First-principles data

| Crystal | System | Theory | Remark | Si 2p3/2 XPS binding energy referred to the vacuum level of the surface before adsorption and calibrated to a single measured peak [eV] | Binding energy offset of the silicon 2p3/2 photoemission peak from the substrate's own peak [eV] |
|---|---|---|---|---|---|
| (101)-oriented α-cristobalite SiO2 with a single-silanol surface concentration of 4.9 × 10¹⁴ cm⁻² | Si atom (in C4H12NO3Si; bonded to N and 2 C, and to O of the surface) of the adsorbed product of the step O-SiMe2(NMe2)* + O3 → O-SiMe2(NMeCH2-OOOH)* (earlier: SiMe2(NMe2)2 binds at O-H and loses NMe2 as HNMe2), 0.61 nm⁻² coverage | HSE06 ΔSCF on r²SCAN+rVV10 geometries | its lab check passed, but had no case like this; the product may have lower forms | 107.18 | -1.51 |
| Si(100)-(2×1), with one H on each dimer atom | surface Si atom (bonded to 3 Si, and to Hf of the adsorbate; 0.2 Å above the adsorbate-free surface's top heavy atom) beside the adsorbed product of the step Si-H* + Hf(NEtMe)4 → Si-Hf(NEtMe)3* + HNEtMe, coverage 0.85 per nm² | PBEsol ΔSCF on r²SCAN+rVV10 geometries | its lab check passed, but had no case like this; the product may have lower forms | 103.69 | -0.30 |